DFT results

LAK on r2SCAN geometries predicts that an H atom (neighbours In at 1.68 Å (which has 3 O); nearest O at 2.36 and 2.58 Å) at an O vacancy with one H 2.4 Å away (charge 0; as H on metal; the missing O was bonded to 2 In and 1 Zn; the metals nearest to the vacant site are In at 1.9 Å, In at 2.3 Å, Zn at 2.4 Å, In at 3.2 Å and Zn at 3.3 Å) in low-density amorphous InGaZnO4 (5.53 g/cm³) (remark: a learned potential made the glass; this form is never the stable one in HSE06) has an integrated s spin density within the atom's PAW sphere of 0.021 electrons.